Relaxed structures from a DFT study of Mn substituting for Al at the Σ7 (321)[-111] symmetric tilt grain boundary in CsCl-type RuAl

They can include metastable forms and reference structures, such as a clean host or a free molecule. Learned potentials proposed many of the starting structures, and made any amorphous part.

A slab (Al89MnRu90, net moment 3.6 μB), relaxed in r2SCAN with the first 24 atoms held:
180
Lattice="8.6113 -6.4441 0 6.889 6.4441 0 0 0 36.19" pbc="T T F"
Al 6.046 -1.102 15.931
Al 11.212 -1.102 15.931
Al 7.768 5.342 15.931
Ru 3.434 -1.059 16.024
Ru 8.601 -1.059 16.024
Ru 13.768 -1.059 16.024
Ru 1.659 0.991 17.229
Ru 6.826 0.991 17.229
Ru 11.992 0.991 17.229
Al 7.652 -5.491 17.29
Al 4.207 0.953 17.29
Al 9.374 0.953 17.29
Ru 6.867 -3.093 17.421
Ru 12.033 -3.093 17.421
Ru 8.589 3.351 17.421
Al 4.282 -3.061 17.555
Al 9.449 -3.061 17.555
Al 6.005 3.383 17.555
Ru 3.332 -0.911 18.633
Ru 8.499 -0.911 18.633
Ru 13.665 -0.911 18.633
Al 5.945 -0.894 18.704
Al 11.111 -0.894 18.704
Al 7.667 5.55 18.704
Al 7.63 -5.663 6.506
Al 4.186 0.781 6.506
Al 9.353 0.781 6.506
Ru 1.624 0.767 6.578
Ru 6.791 0.767 6.578
Ru 11.957 0.767 6.578
Ru 5.245 -1.435 7.225
Ru 10.412 -1.435 7.225
Ru 6.968 5.009 7.225
Al 2.676 -1.514 7.281
Al 7.843 -1.514 7.281
Al 13.01 -1.514 7.281
Ru 8.778 -3.811 7.876
Ru 5.334 2.633 7.876
Ru 10.501 2.633 7.876
Al 6.173 -3.742 7.994
Al 11.34 -3.742 7.994
Al 7.895 2.703 7.994
Ru 3.468 0.365 8.844
Ru 8.635 0.365 8.844
Ru 13.802 0.365 8.844
Al 0.883 0.329 8.906
Al 6.05 0.329 8.906
Al 11.217 0.329 8.906
Ru 6.952 -1.952 9.628
Ru 12.118 -1.952 9.628
Al 4.36 -1.943 9.615
Al 9.526 -1.943 9.615
Al 6.082 4.501 9.615
Ru 8.674 4.492 9.628
Al 7.852 -4.229 10.344
Al 4.407 2.216 10.344
Al 9.574 2.216 10.344
Ru 10.421 -4.228 10.375
Ru 6.976 2.216 10.375
Ru 12.143 2.216 10.375
Al 2.618 -0.106 11.22
Ru 5.199 -0.101 11.215
Al 7.785 -0.106 11.221
Ru 10.366 -0.101 11.215
Al 12.952 -0.106 11.221
Ru 6.921 6.343 11.215
Ru 3.467 -2.402 12.016
Al 6.038 -2.399 12.049
Ru 8.633 -2.402 12.016
Al 11.204 -2.399 12.049
Ru 5.189 4.042 12.016
Al 7.76 4.045 12.049
Al 9.552 -4.683 12.733
Al 6.108 1.761 12.733
Al 11.275 1.761 12.733
Ru 6.961 -4.679 12.75
Ru 3.517 1.765 12.75
Ru 8.684 1.765 12.75
Ru 1.738 -0.558 13.602
Al 4.332 -0.572 13.589
Ru 6.904 -0.558 13.602
Al 9.499 -0.572 13.589
Ru 12.071 -0.558 13.602
Al 14.666 -0.572 13.589
Al 7.702 -2.863 14.444
Al 4.257 3.582 14.444
Al 9.424 3.582 14.444
Ru 5.109 -2.897 14.514
Ru 10.276 -2.897 14.514
Ru 6.831 3.547 14.514
Al 2.778 1.297 15.032
Al 7.944 1.297 15.032
Al 13.111 1.297 15.032
Ru 8.771 -5.15 15.142
Ru 5.326 1.294 15.142
Ru 10.493 1.294 15.142
Ru 8.64 -4.948 19.434
Ru 5.195 1.496 19.434
Ru 10.362 1.495 19.434
Al 2.627 1.493 19.509
Al 7.794 1.493 19.508
Al 12.961 1.491 19.509
Ru 5.068 -2.69 20.147
Ru 10.235 -2.689 20.149
Ru 6.79 3.755 20.148
Al 7.638 -2.706 20.172
Al 4.194 3.738 20.171
Al 9.36 3.738 20.169
Ru 1.688 -0.378 21.028
Al 4.282 -0.359 21.028
Ru 6.855 -0.378 21.028
Al 9.45 -0.359 21.031
Ru 12.022 -0.378 21.029
Al 14.616 -0.359 21.029
Ru 6.866 -4.511 21.834
Al 9.451 -4.52 21.843
Ru 3.421 1.935 21.833
Al 6.007 1.925 21.843
Ru 8.588 1.935 21.83
Al 11.173 1.922 21.842
Ru 3.392 -2.216 22.573
Al 5.961 -2.226 22.564
Ru 8.56 -2.215 22.577
Al 11.133 -2.222 22.578
Ru 5.115 4.229 22.576
Al 7.687 4.221 22.573
Ru 8.582 -6.361 23.43
Al 2.557 0.084 23.419
Ru 5.137 0.086 23.43
Al 7.727 0.089 23.419
Ru 10.304 0.083 23.437
Al 12.89 0.081 23.423
Al 7.733 -4.055 24.215
Ru 10.308 -4.063 24.22
Al 4.285 2.396 24.213
Ru 6.865 2.381 24.22
Al 9.451 2.391 24.21
Ru 12.029 2.377 24.221
Ru 6.827 -1.767 24.949
Al 4.247 -1.764 24.968
Al 9.417 -1.768 24.982
Ru 11.99 -1.76 24.987
Al 5.968 4.68 24.97
Ru 8.551 4.68 24.971
Al 0.864 0.549 25.844
Ru 3.438 0.548 25.813
Al 6.033 0.55 25.839
Ru 8.609 0.545 25.821
Ru 13.77 0.55 25.819
Al 11.194 0.539 25.855
Al 6.015 -3.598 26.597
Ru 8.606 -3.608 26.605
Al 11.176 -3.605 26.601
Ru 5.16 2.837 26.594
Al 7.74 2.838 26.608
Ru 10.329 2.837 26.586
Al 7.655 -1.337 27.232
Al 2.515 -1.336 27.29
Al 12.85 -1.317 27.299
Ru 5.1 -1.293 27.352
Ru 10.252 -1.294 27.44
Ru 6.824 5.144 27.353
Al 7.81 -5.412 28.206
Al 4.37 1.039 28.198
Al 9.55 1.072 28.21
Ru 1.811 0.961 28.316
Ru 6.982 0.956 28.325
Ru 12.147 0.988 28.322
Al 4.325 -3.17 28.938
Al 6.048 3.256 28.938
Al 9.515 -3.231 28.983
Ru 6.906 -3.074 28.977
Ru 12.064 -3.086 28.96
Ru 8.614 3.348 28.988
Ru 8.422 -0.921 29.548
Ru 3.267 -0.889 29.618
Ru 13.624 -0.904 29.626
Al 5.799 -0.871 29.703
Al 7.561 5.562 29.692
Mn 11.011 -0.86 29.801

A slab (Al89MnRu90, net moment 2.6 μB), relaxed in r2SCAN with the first 24 atoms held:
180
Lattice="8.6113 -6.4441 0 6.889 6.4441 0 0 0 36.19" pbc="T T F"
Al 6.046 -1.102 15.931
Al 11.212 -1.102 15.931
Al 7.768 5.342 15.931
Ru 3.434 -1.059 16.024
Ru 8.601 -1.059 16.024
Ru 13.768 -1.059 16.024
Ru 1.659 0.991 17.229
Ru 6.826 0.991 17.229
Ru 11.992 0.991 17.229
Al 7.652 -5.491 17.29
Al 4.207 0.953 17.29
Al 9.374 0.953 17.29
Ru 6.867 -3.093 17.421
Ru 12.033 -3.093 17.421
Ru 8.589 3.351 17.421
Al 4.282 -3.061 17.555
Al 9.449 -3.061 17.555
Al 6.005 3.383 17.555
Ru 3.332 -0.911 18.633
Ru 8.499 -0.911 18.633
Ru 13.665 -0.911 18.633
Al 5.945 -0.894 18.704
Al 11.111 -0.894 18.704
Al 7.667 5.55 18.704
Al 7.631 -5.663 6.506
Al 4.186 0.781 6.506
Al 9.353 0.781 6.506
Ru 1.625 0.767 6.578
Ru 6.791 0.767 6.578
Ru 11.958 0.767 6.578
Ru 5.246 -1.435 7.225
Ru 10.413 -1.435 7.225
Ru 6.968 5.009 7.225
Al 2.677 -1.514 7.281
Al 7.844 -1.514 7.281
Al 13.01 -1.514 7.281
Ru 8.779 -3.811 7.876
Ru 5.334 2.633 7.876
Ru 10.501 2.633 7.875
Al 6.173 -3.742 7.993
Al 11.34 -3.742 7.993
Al 7.896 2.702 7.993
Ru 3.469 0.365 8.843
Ru 8.636 0.365 8.843
Ru 13.802 0.365 8.843
Al 0.884 0.329 8.905
Al 6.05 0.329 8.906
Al 11.217 0.329 8.905
Ru 6.952 -1.952 9.628
Ru 12.119 -1.952 9.628
Al 4.36 -1.943 9.614
Al 9.527 -1.943 9.614
Al 6.082 4.501 9.614
Ru 8.674 4.492 9.628
Al 7.852 -4.229 10.344
Al 4.407 2.216 10.344
Al 9.574 2.216 10.344
Ru 10.421 -4.228 10.375
Ru 6.977 2.216 10.375
Ru 12.143 2.216 10.375
Al 2.619 -0.106 11.22
Ru 5.199 -0.101 11.215
Al 7.785 -0.106 11.22
Ru 10.366 -0.101 11.215
Al 12.952 -0.106 11.22
Ru 6.921 6.343 11.215
Ru 3.467 -2.402 12.016
Al 6.038 -2.399 12.049
Ru 8.634 -2.402 12.016
Al 11.205 -2.399 12.049
Ru 5.189 4.042 12.016
Al 7.76 4.045 12.049
Al 9.552 -4.683 12.733
Al 6.108 1.761 12.733
Al 11.275 1.761 12.733
Ru 6.962 -4.679 12.75
Ru 3.517 1.765 12.75
Ru 8.684 1.765 12.75
Ru 1.738 -0.558 13.602
Al 4.333 -0.572 13.589
Ru 6.905 -0.558 13.602
Al 9.499 -0.572 13.589
Ru 12.071 -0.558 13.602
Al 14.666 -0.571 13.589
Al 7.702 -2.862 14.444
Al 4.257 3.582 14.444
Al 9.424 3.582 14.444
Ru 5.109 -2.897 14.514
Ru 10.276 -2.897 14.514
Ru 6.831 3.547 14.514
Al 2.778 1.297 15.032
Al 7.945 1.297 15.031
Al 13.111 1.297 15.032
Ru 8.771 -5.15 15.142
Ru 5.326 1.294 15.142
Ru 10.493 1.294 15.141
Ru 8.641 -4.948 19.433
Ru 5.196 1.497 19.434
Ru 10.362 1.496 19.433
Al 2.628 1.493 19.51
Al 7.794 1.492 19.51
Al 12.961 1.492 19.508
Ru 5.067 -2.689 20.148
Ru 10.235 -2.689 20.148
Ru 6.79 3.755 20.149
Al 7.638 -2.706 20.17
Al 4.193 3.738 20.171
Al 9.36 3.737 20.172
Ru 1.688 -0.379 21.027
Al 4.282 -0.358 21.029
Ru 6.853 -0.378 21.029
Al 9.448 -0.357 21.029
Ru 12.021 -0.378 21.027
Al 14.615 -0.359 21.028
Ru 6.865 -4.509 21.83
Al 9.453 -4.519 21.842
Ru 3.422 1.934 21.834
Al 6.008 1.923 21.846
Ru 8.587 1.936 21.834
Al 11.173 1.925 21.843
Ru 3.394 -2.215 22.576
Al 5.966 -2.22 22.573
Ru 8.562 -2.216 22.573
Al 11.132 -2.224 22.575
Ru 5.117 4.228 22.573
Al 7.69 4.222 22.58
Ru 8.581 -6.357 23.428
Al 2.555 0.08 23.415
Ru 5.13 0.087 23.436
Al 7.722 0.083 23.418
Ru 10.303 0.086 23.431
Al 12.889 0.084 23.415
Ru 10.315 -4.072 24.224
Al 7.734 -4.049 24.207
Al 4.288 2.392 24.215
Ru 6.861 2.383 24.228
Al 9.452 2.396 24.215
Ru 12.031 2.382 24.219
Al 4.248 -1.762 24.973
Ru 6.828 -1.767 24.972
Al 9.417 -1.769 24.97
Ru 12.002 -1.767 24.968
Al 5.98 4.683 24.968
Ru 8.561 4.688 24.983
Al 0.858 0.542 25.841
Al 6.034 0.548 25.84
Ru 8.603 0.547 25.814
Ru 13.772 0.548 25.806
Al 11.197 0.551 25.839
Ru 3.447 0.561 25.861
Al 6.017 -3.62 26.608
Ru 8.6 -3.614 26.592
Al 11.173 -3.595 26.611
Ru 5.151 2.83 26.608
Al 7.738 2.842 26.605
Ru 10.327 2.843 26.598
Al 2.518 -1.318 27.311
Al 7.691 -1.342 27.275
Al 12.848 -1.311 27.262
Ru 5.11 -1.3 27.35
Ru 10.273 -1.291 27.359
Ru 6.816 5.141 27.366
Al 7.782 -5.405 28.204
Mn 4.357 1.014 28.249
Al 9.542 1.045 28.19
Ru 6.97 0.947 28.302
Ru 1.773 0.99 28.301
Ru 12.129 0.964 28.321
Al 4.35 -3.182 28.939
Al 9.504 -3.165 28.932
Ru 6.908 -3.077 28.983
Ru 12.099 -3.078 28.97
Al 6.083 3.216 28.951
Ru 8.631 3.343 28.978
Ru 13.58 -0.951 29.608
Ru 3.265 -0.92 29.643
Ru 8.415 -0.868 29.606
Al 5.811 -0.866 29.699
Al 10.968 -0.846 29.709
Al 7.564 5.567 29.691
